Simulation summary

In7Ta4F24 (P-1) by r²SCAN -> E_f -2.83 eV/atom
tetragonal O9P2Sr4Ti5 (P4/mmm, no. 123) by r²SCAN -> E_f -2.90 eV/atom
Li3CuUO5 (Cm) by r²SCAN -> E_f -2.38 eV/atom
Na2Ca2Rh3H12 (Fmmm) by r²SCAN -> E_f -0.53 eV/atom
tetragonal Na2O6TaW (P4/mmm, no. 123) by r2SCAN+rVV10 -> E_f -2.60 eV/atom
monoclinic Cl2NbO4Sb (Pm, no. 6) by r2SCAN+rVV10 -> E_f -1.88 eV/atom
cubic Fe2InNb (Fm-3m, no. 225) by r2SCAN+rVV10 -> E_f 0.02 eV/atom
cubic ordered Rb0.5K0.5I (Fm-3m, no. 225) by r2SCAN+rVV10 -> E_f -1.68 eV/atom
tetragonal ordered Na0.5Li0.5ZnSb (I-42d, no. 122) by r²SCAN -> E_f -0.40 eV/atom
BiVO4 (Pmn21) by r²SCAN -> E_f -2.05 eV/atom
tetragonal Al6TaTi (P4/mmm, no. 123) by r²SCAN -> E_f -0.40 eV/atom
trigonal AgISn4Te4 (P3m1, no. 156) by r2SCAN+rVV10 -> E_f -0.26 eV/atom